## amorphous InGaZnO4, In atom (with a share of the trapped electrons; neighbours O at 2.13, 2.20, 2.29 and 2.33 Å; nearest metal Zn at 2.66 Å; 1.62 Å from the defect) at an O vacancy (charge 0; the missing O was bonded to 1 In, 2 Ga and 1 Zn; nearest metals In at 1.6 Å, Zn at 2.0 Å, Ga at 2.3 Å, Ga at 2.5 Å and Ga at 2.8 Å)
HSE06 on r2SCAN geometries results
remark: such values missed their lab check, which had only other elements; a learned potential made the glass
¹¹⁵In C_Q: -158 MHz
ηQ: 0.49

## amorphous indium-gallium oxide (1:1 In:Ga), In atom (bonded to 6 O; 3.41 Å from the defect) at interstitial H (charge +1; as a hydroxyl; nearest metals Ga at 2.5 Å, Ga at 2.7 Å, In at 2.7 Å, In at 2.7 Å and Ga at 2.8 Å)
r²SCAN results
remark: such values missed their lab check, which had only other elements; a learned potential made the glass
¹¹⁵In C_Q: 72 MHz
ηQ: 0.39

## In-Ga-Zn oxide (amorphous, 2:1:1 metal atomic ratio), In atom (bonded to 6 O; 3.38 Å from the defect) at an O vacancy holding one H (charge +1; as H on metal; the missing O was bonded to 1 In, 1 Ga and 2 Zn; nearest metals In at 1.9 Å, Zn at 2.0 Å, Zn at 2.1 Å, Ga at 2.2 Å and Ga at 3.6 Å)
r²SCAN results
remark: such values missed their lab check, which had only other elements; a learned potential made the glass; the sign means little, as η is near 1
¹¹⁵In C_Q: 126 MHz
ηQ: 0.91

## amorphous In-Ga-Zn oxide (In:Ga:Zn = 3:1:2), In atom (bonded to 6 O; 3.01 Å from the defect) at interstitial H (charge -1; as H on metal; nearest metals In at 1.8 Å, In at 2.0 Å, In at 2.8 Å, In at 3.0 Å and In at 3.4 Å)
r²SCAN results
remark: such values missed their lab check, which had only other elements; a learned potential made the glass; usually not the lowest form at this charge; includes a lasting rearrangement of the glass
¹¹⁵In C_Q: 172 MHz
ηQ: 0.44

## amorphous indium-zinc oxide (2:1 In:Zn), In atom (bonded to 6 O; 2.94 Å from the defect) at interstitial H (charge +1; as a hydroxyl; nearest metals Zn at 2.4 Å, Zn at 2.5 Å, In at 2.6 Å, In at 2.7 Å and In at 2.9 Å)
LAK on r2SCAN geometries results
remark: such values missed their lab check, which had only other elements; a learned potential made the glass
¹¹⁵In C_Q: -283 MHz

## amorphous indium-zinc oxide (1:2 In:Zn), In atom (bonded to 6 O at 2.09 to 2.54 Å), defect-free, quenched sample 2
HSE06 on r2SCAN geometries results
remark: such values missed their lab check, which had only other elements; a learned potential made the glass
¹¹⁵In C_Q: -179 MHz

## In-Ga-Zn oxide (amorphous, 1:2:1 metal atomic ratio), In atom (bonded to 5 O; 3.81 Å from the defect) at an O vacancy (charge +2; the missing O was bonded to 2 Ga and 1 Zn; nearest metals Zn at 2.2 Å, Ga at 2.3 Å, Ga at 2.3 Å, Ga at 3.0 Å and Ga at 3.2 Å)
LAK on r2SCAN geometries results
remark: such values missed their lab check, which had only other elements; a learned potential made the glass; the sign means little, as η is near 1
¹¹⁵In C_Q: -264 MHz

## In-Ga-Zn oxide (amorphous, 5:1:6 metal atomic ratio), In atom (bonded to 6 O; 2.64 Å from the defect) at interstitial H (charge +1; as a hydroxyl; nearest metals In at 2.6 Å, In at 2.6 Å, In at 2.7 Å, In at 2.8 Å and Zn at 3.5 Å)
r²SCAN results
remark: such values missed their lab check, which had only other elements; a learned potential made the glass; includes a lasting rearrangement of the glass
¹¹⁵In C_Q: -218 MHz
ηQ: 0.57

## In-Ga-Zn oxide (amorphous, 4:1:1 metal atomic ratio), In atom (bonded to 6 O at 2.16 to 2.32 Å), defect-free, quenched sample 4
r2SCAN with semicore states results
remark: such values missed their lab check, which had only other elements; a learned potential made the glass
¹¹⁵In C_Q: -183 MHz

## In-Ga-Zn oxide (amorphous, 4:2:3 metal atomic ratio), In atom (bonded to 4 O; to 5 O without the defect; 2.38 Å from the defect) at an O vacancy holding one H (charge -1; as H on metal; the missing O was bonded to 3 In and 1 Zn; nearest metals In at 1.9 Å, In at 2.2 Å, In at 2.2 Å, In at 2.4 Å and Zn at 2.9 Å)
r²SCAN results
remark: such values missed their lab check, which had only other elements; a learned potential made the glass; it may ionize in a larger cell; metals trap two of the electrons, and in HSE06 such forms are almost never as stable as charge +1
¹¹⁵In C_Q: 167 MHz
ηQ: 0.84

## amorphous indium-zinc oxide (1:1 In:Zn), In atom (bonded to 5 O at 2.02 to 2.30 Å) (the lower in coupling of 2 such), defect-free, quenched sample 1
LAK on r2SCAN geometries results
remark: such values missed their lab check, which had only other elements; a learned potential made the glass; the sign means little, as η is near 1
¹¹⁵In C_Q: -294 MHz

## amorphous In2O3, In atom (bonded to 6 O; 2.65 Å from the defect) at interstitial H (charge -1; as a hydroxyl; nearest metals In at 2.6 Å, In at 2.7 Å, In at 2.7 Å, In at 3.2 Å and In at 3.2 Å)
r²SCAN results
remark: such values missed their lab check, which had only other elements; a learned potential made the glass; it may ionize in a larger cell; metals trap two of the electrons, and in HSE06 such forms are almost never as stable as charge +1; includes a lasting rearrangement of the glass
¹¹⁵In C_Q: -216 MHz
ηQ: 0.80

## In-Ga-Zn oxide (amorphous, 2:1:2 metal atomic ratio), In atom (bonded to 6 O at 2.09 to 2.63 Å), defect-free, quenched sample 2
HSE06 on r2SCAN geometries results
remark: such values missed their lab check, which had only other elements; a learned potential made the glass
¹¹⁵In C_Q: -286 MHz

## In-Ga-Zn oxide (amorphous, 3:1:1 metal atomic ratio), In atom (bonded to 6 O; to 5 O without the defect; 3.04 Å from the defect) at interstitial H (charge -1; as H on metal; nearest metals In at 1.8 Å, Ga at 1.9 Å, In at 2.8 Å, In at 3.0 Å and In at 3.2 Å)
HSE06 on r2SCAN geometries results
remark: such values missed their lab check, which had only other elements; a learned potential made the glass; usually not the lowest form at this charge
¹¹⁵In C_Q: 230 MHz

## amorphous indium-gallium oxide (3:1 In:Ga), In atom (bonded to 6 O at 2.09 to 2.35 Å), defect-free, quenched sample 3
r²SCAN results
remark: such values missed their lab check, which had only other elements; a learned potential made the glass
¹¹⁵In C_Q: 168 MHz
ηQ: 0.81

## In-Ga-Zn oxide (amorphous, 5:1:3 metal atomic ratio), In atom (bonded to 6 O; 2.68 Å from the defect) at interstitial H (charge +1; as a hydroxyl; nearest metals In at 2.5 Å, In at 2.6 Å, In at 2.7 Å, In at 2.7 Å and In at 3.0 Å)
r²SCAN results
remark: such values missed their lab check, which had only other elements; a learned potential made the glass
¹¹⁵In C_Q: -87 MHz
ηQ: 0.65

## In-Ga-Zn oxide (amorphous, 1:1:2 metal atomic ratio), In atom (bonded to 5 O at 2.05 to 2.32 Å), defect-free, quenched sample 6
r2SCAN with semicore states results
remark: such values missed their lab check, which had only other elements; a learned potential made the glass
¹¹⁵In C_Q: 357 MHz